Computed values

When In₂SbAsS₆ (#31) is calculated with PET-OMAD-S (machine-learned potential), the G_Hill is 13.86 GPa, the Hill-averaged Young's modulus is 35.14 GPa, the Poisson's ratio (Hill) is 0.268, the longitudinal wave velocity of the polycrystalline aggregate is 3.145 km s⁻¹, the aggregate shear-wave velocity V_S is 1.771 km s⁻¹ and the Debye temperature (elastic) is 205.5 K.
We ran PET-MAD-S 1.6 (machine-learned potential) on ScPtAl (P-62m) and found that its G_Hill is 29.20 GPa, its Hill-averaged Young's modulus is 80.58 GPa, its elastic tensor component C11 is 183.7 GPa, its elastic tensor component C12 is 86.45 GPa, its elastic tensor component C13 is 119.0 GPa and its elastic tensor component C33 is 109.9 GPa.
When YScS2 (P4/mmm) is calculated with PET-OMAD-S (machine-learned potential), the G_Hill is 46.41 GPa, the Hill-averaged Young's modulus is 120.4 GPa, the highest zone-center phonon frequency of the computed cell is 348.0 cm-1, the E_mix (ref. YS and ScS, both Fm3̄m) is 38.84 meV per atom, the Poisson's ratio (Hill) is 0.297 and the longitudinal wave velocity of the polycrystalline aggregate is 6.070 km s⁻¹.
When Nb₂CoAl₈ (#123) is calculated with MACE-MPA-0 (machine-learned potential), the G_Hill is 67.24 GPa, the Hill-averaged Young's modulus is 173.3 GPa, the elastic tensor component C11 is 202.3 GPa, the elastic tensor component C12 is 90.37 GPa, the elastic tensor component C13 is 105.8 GPa and the elastic tensor component C33 is 228.1 GPa.
We ran MACE-MPA-0 (machine-learned potential) on HfRuCoAl (F-43m) and found that its G_Hill is 95.10 GPa, its Hill-averaged Young's modulus is 244.4 GPa, its elastic tensor component C11 is 307.3 GPa, its elastic tensor component C12 is 130.9 GPa, its elastic tensor component C44 is 100.0 GPa and its Poisson's ratio (Hill) is 0.285.
When CdSn₂ZnTe₄ (#12) is calculated with PET-MAD-S 1.6 (machine-learned potential), the G_Hill is 19.53 GPa, the Hill-averaged Young's modulus is 51.08 GPa, the Poisson's ratio (Hill) is 0.308, the longitudinal wave velocity of the polycrystalline aggregate is 3.248 km s⁻¹, the aggregate shear-wave velocity V_S is 1.712 km s⁻¹ and the Debye temperature (elastic) is 185.8 K.
We ran PET-MAD-S 1.6 (machine-learned potential) on Al4NP2As (Pm) and found that its G_Hill is 54.12 GPa, its Hill-averaged Young's modulus is 136.1 GPa, its Poisson's ratio (Hill) is 0.257, its estimated Vickers hardness (empirical correlation) is 8.172 GPa, its longitudinal wave velocity of the polycrystalline aggregate is 7.463 km s⁻¹ and its aggregate shear-wave velocity V_S is 4.266 km s⁻¹.
When Ca₃SrO₄ (#65) is calculated with MACE-MPA-0 (machine-learned potential), the G_Hill is 70.55 GPa, the Hill-averaged Young's modulus is 172.1 GPa, the Poisson's ratio (Hill) is 0.220, the longitudinal wave velocity of the polycrystalline aggregate is 7.223 km s⁻¹, the aggregate shear-wave velocity V_S is 4.328 km s⁻¹ and the Debye temperature (elastic) is 578.3 K.
When RbAg₂YCl₆ (#148) is calculated with SevenNet-l3i5 (machine-learned potential), the G_Hill is 3.84 GPa, the Hill-averaged Young's modulus is 10.48 GPa, the elastic tensor component C11 is 24.36 GPa, the elastic tensor component C12 is 14.92 GPa, the elastic tensor component C13 is 7.94 GPa and the elastic tensor component C33 is 14.92 GPa.
We ran PET-OMat-S (machine-learned potential) on B₂NP (#26) and found that its G_Hill is 211.4 GPa, its Hill-averaged Young's modulus is 481.9 GPa, its Poisson's ratio (Hill) is 0.140, its estimated Vickers hardness (empirical correlation) is 31.92 GPa, its longitudinal wave velocity of the polycrystalline aggregate is 12.60 km s⁻¹ and its aggregate shear-wave velocity V_S is 8.153 km s⁻¹.
We ran PET-OMAD-S (machine-learned potential) on Ba₃Sr₃S₂Se₄ (#5) and found that its G_Hill is 24.84 GPa, its Hill-averaged Young's modulus is 62.47 GPa, its highest zone-center phonon frequency of the computed cell is 195.3 cm-1, its E_mix (ref. Ba₃SSe₂ and Sr₃SSe₂, both Immm) is 14.98 meV per atom, its Poisson's ratio (Hill) is 0.257 and its longitudinal wave velocity of the polycrystalline aggregate is 4.043 km s⁻¹.
We ran PBEsol on hcp Cd (P63/mmc) and found that its G_Hill is 20.18 GPa, its Hill-averaged Young's modulus is 53.74 GPa, its elastic tensor component C11 is 126.2 GPa, its elastic tensor component C12 is 56.51 GPa, its elastic tensor component C13 is 35.76 GPa and its elastic tensor component C33 is 46.21 GPa. Experiment gives it a shear modulus of 24 GPa (polycrystal, cast block, average over directions, torsion), a Young's modulus of 55.2 GPa (hexagonal), a C11 of 121 GPa (hexagonal, single crystal, 293 K, isothermal), a C12 of 39.8 GPa (hexagonal, single crystal, 293 K, isothermal), a C13 of 40.1 GPa (hcp, single crystal, 298 K) and a C33 of 51.2 GPa (single crystal, 298 K, adiabatic).
When Ba₂AgAs (#166) is calculated with PET-OMat-S+D3(BJ) (machine-learned potential), the G_Hill is 11.77 GPa, the Hill-averaged Young's modulus is 29.91 GPa, the elastic tensor component C11 is 42.31 GPa, the elastic tensor component C12 is 13.72 GPa, the elastic tensor component C13 is 16.49 GPa and the elastic tensor component C33 is 24.09 GPa.
We ran PBEsol on Ru₄As₆BiP (#8) and found that its G_Hill is 105.3 GPa, its Hill-averaged Young's modulus is 258.9 GPa, its highest zone-center phonon frequency of the computed cell is 350.9 cm-1, its E_mix (ref. Ru₂As₃P and Ru₂As₃Bi, both Pm) is 13.19 meV per atom, its Poisson's ratio (Hill) is 0.230 and its longitudinal wave velocity of the polycrystalline aggregate is 5.812 km s⁻¹.
When CdCoS₂ (#115) is calculated with rVV10 (remark: not the ground state), the G_Hill is 9.81 GPa, the Hill-averaged Young's modulus is 26.67 GPa, the elastic tensor component C11 is 61.52 GPa, the elastic tensor component C12 is 46.74 GPa, the elastic tensor component C13 is 24.23 GPa and the elastic tensor component C33 is 25.34 GPa.
When Na₂PtI₂Br₄ (#2) is calculated with rVV10, the G_Hill is 7.65 GPa, the Hill-averaged Young's modulus is 20.11 GPa, the highest zone-center phonon frequency of the computed cell is 205.4 cm-1, the E_mix (ref. Na₂PtI₆ and Na₂PtBr₆, both R3̄) is 5.424 meV per atom and the Poisson's ratio (Hill) is 0.314.
When Fe4AlGe3 (Im-3m) is calculated with MACE-MPA-0 (machine-learned potential), the G_Hill is 88.48 GPa, the Hill-averaged Young's modulus is 230.7 GPa, the highest zone-center phonon frequency of the computed cell is 342.2 cm-1, the E_mix (ref. FeAl and FeGe, both Pm3̄m) is -36.00 meV per atom, the Poisson's ratio (Hill) is 0.304 and the longitudinal wave velocity of the polycrystalline aggregate is 6.130 km s⁻¹.
When LuZr₂NbO₈ (#82) is calculated with PBEsol, the G_Hill is 38.22 GPa, the Hill-averaged Young's modulus is 106.8 GPa, the elastic tensor component C11 is 345.2 GPa, the elastic tensor component C12 is 109.3 GPa and the elastic tensor component C13 is 88.04 GPa.
When Al4GeO8 (C2/m) is calculated with SevenNet-l3i5 (machine-learned potential), the G_Hill is 93.49 GPa, the Hill-averaged Young's modulus is 236.7 GPa, the highest zone-center phonon frequency of the computed cell is 858.3 cm-1, the Poisson's ratio (Hill) is 0.266, the longitudinal wave velocity of the polycrystalline aggregate is 8.712 km s⁻¹ and the aggregate shear-wave velocity V_S is 4.920 km s⁻¹.
We ran SevenNet-0+D3(BJ) (machine-learned potential) on potassium nitrite (KNO₂) (#5) and found that its G_Hill is 5.54 GPa, its Hill-averaged Young's modulus is 15.03 GPa, its Poisson's ratio (Hill) is 0.356, its longitudinal wave velocity of the polycrystalline aggregate is 3.629 km s⁻¹, its aggregate shear-wave velocity V_S is 1.716 km s⁻¹ and its Debye temperature (elastic) is 216.3 K.
We ran SevenNet-0 (machine-learned potential) on CoNi₂AgAl₄ (#123) and found that its G_Hill is 38.67 GPa, its Hill-averaged Young's modulus is 106.4 GPa, its elastic tensor component C11 is 218.0 GPa, its elastic tensor component C12 is 99.02 GPa, its elastic tensor component C13 is 127.6 GPa and its elastic tensor component C33 is 150.7 GPa.
When Ca₂AlTaO₆ (#225) is calculated with PBEsol, the G_Hill is 109.5 GPa, the Hill-averaged Young's modulus is 275.1 GPa, the elastic tensor component C11 is 346.9 GPa, the elastic tensor component C12 is 108.3 GPa, the elastic tensor component C44 is 103.5 GPa and the highest zone-center phonon frequency of the computed cell is 910.3 cm-1.
When V₂WSi₂ (#127) is calculated with MACE-MPA-0 (machine-learned potential), the G_Hill is 125.7 GPa, the Hill-averaged Young's modulus is 317.2 GPa, the elastic tensor component C11 is 414.7 GPa, the elastic tensor component C12 is 162.4 GPa, the elastic tensor component C13 is 146.3 GPa and the elastic tensor component C33 is 290.4 GPa.
We ran MACE-MPA-0 (machine-learned potential) on Ca₃Sc₄O₉ (#148) and found that its G_Hill is 64.30 GPa, its Hill-averaged Young's modulus is 165.6 GPa, its elastic tensor component C11 is 227.4 GPa, its elastic tensor component C12 is 93.69 GPa, its elastic tensor component C13 is 60.05 GPa and its elastic tensor component C33 is 290.9 GPa.